Simulation summary

formula  case  theory  remark  ¹⁷O NMR quadrupolar coupling parameter C_Q [MHz]
a-InGaZnO<sub>4</sub> (cooling rate 3 K/ps)  O atom (bonded to 2 In, 1 Ga and 1 Zn; 2.84 Å from the defect) at an O vacancy (charge 0; the missing O was bonded to 3 In and 1 Zn; nearest metals Zn at 1.7 Å, In at 1.8 Å, In at 2.6 Å, In at 3.1 Å and In at 3.3 Å)  LAK on r2SCAN geometries  such values missed their lab check; a learned potential made the glass  -2.94